First-principles data

gas-phase formation of MoH(CH2CHCH2)3 and AlH2(CH2CHCH2) from Mo(CH2CHCH2)4 and AlH3 via ligand exchange | transition-state theory with Eckart tunneling on PW6B95-D3(BJ)//ωB97X-D3(BJ) (remark: not checked against measurements; a lower saddle may exist; one step's saddle wasn't found in DFT; the pair may be trapped as a complex) | log10 of the bimolecular rate constant in cm³/(molecule·s) at 100 °C (high-pressure limit): -15.8 | log10 of the bimolecular rate constant in cm³/(molecule·s) at 200 °C (high-pressure limit): -15.2 | log10 of the bimolecular rate constant in cm³/(molecule·s) at 300 °C (high-pressure limit): -14.7 | log10 of the bimolecular rate constant in cm³/(molecule·s) at 400 °C (high-pressure limit): -14.4
aqueous cleavage of the Si-Si bond of SiH(OSiH3)(SiH3)-SiH3 (a cluster model of silicon's native oxide) by water (helped by NH3), 3 further explicit waters, etchant at 1 mol/L, associative path | PBE0-D3(BJ)/SMD//B3LYP-D4 (remark: this method missed its lab check) | reactant-complex free energy at 25 °C, referenced to the free reactants: 31.0 kJ/mol | free energy of TS1 (Si–O formation with H transfer) relative to the isolated reactants at 25 °C: 40.3 kJ/mol | Gibbs free energy of the first intermediate (adduct) relative to the separated reactants at 25 °C: 40.3 kJ/mol | ΔG(TS2, Si–Si cleavage) vs. separated reactants at 25 °C: 53.7 kJ/mol | Gibbs free energy of the second intermediate (bond cleaved, new group on the central atom) relative to the separated reactants at 25 °C: 42.3 kJ/mol | relative Gibbs energy of the third transition state (hydrogen transfer, 25 °C, separated reactants = 0): 41.6 kJ/mol